When NiCu2Zn5 (I4/mmm) is calculated with DFT-r2SCAN, the elastic constant (C11) is 170 GPa, the elastic constant (C12) is 103 GPa, the elastic constant (C13) is 129 GPa, the elastic constant (C33) is 146 GPa, the elastic constant (C44) is 87.1 GPa and the elastic constant (C66) is 66.5 GPa.

We ran r2SCAN + spin-orbit coupling on Mg2ScPaS6 (R3) and found that its r2SCAN gap with the coupling is 1.90 eV.

We ran DFT-r2SCAN on Nb6MoRu3 (P2_1/m) and found that its formation energy is -0.27 eV/atom.

When Cu2MnGaS4 (I-42m) is calculated with DFT-r2SCAN, the states at the Fermi level is 0.41 per eV per atom.

When Fe5Rh3 (Cmmm) is calculated with DFT-r2SCAN, the permittivity at 633 nm (ε1) is 3.2 and the permittivity at 633 nm (ε2) is 24.

When Mg2Au3Sn (P4/mmm) is calculated with DFT-r2SCAN, the bulk modulus is 90 GPa.

We ran DFT-r2SCAN on ZrTaNbIr (F-43m) and found that its nearest neighbours (Ta–Nb) is 2.83 Å, its nearest neighbours (Zr–Ir) is 2.83 Å and its nearest neighbours (Zr–Nb) is 2.83 Å.

We ran DFT-r2SCAN on Ca6Ag5Ge (Cmmm) and found that its states at the Fermi level per eV per atom of its element (Ca 3d) is 0.51, its states at the Fermi level per eV per atom of its element (Ag 4d) is 0.027, its states at the Fermi level per eV per atom of its element (Ge 4s) is 0.025 and its states at the Fermi level per eV per atom of its element (Ge 4p) is 0.40.

When MgAl2O4 (P3m1) is calculated with DFT-HSE06, the calculated band gap is 6.49 eV.

When Ni9ZnSi2 (P4/mmm) is calculated with DFT-r2SCAN, the nearest neighbours (Ni–Si) is 2.41 Å, the nearest neighbours (Ni–Ni) is 2.44 Å and the nearest neighbours (Ni–Zn) is 2.47 Å.

We ran DFT-r2SCAN on Ba2Pd6PtP (C2/m) and found that its mean Bader basin volume (Ba) is 25.7 Å³, its mean Bader basin volume (Pd) is 20.3 Å³, its mean Bader basin volume (Pt) is 25.0 Å³ and its mean Bader basin volume (P) is 14.5 Å³.

When Ti2ReHg (P4/mmm) is calculated with DFT-r2SCAN, the resistivity times mean free path along worst axis is 13.6 ×10⁻¹⁶ Ω m².